gaseous SeMe(NHtBu)⁺, doublet, cation of: (tert-butylamido)(methyl)selenium
functional: ωB97X-D3(BJ)
remark: the ion is at best metastable
zero-point energy: 4.813 eV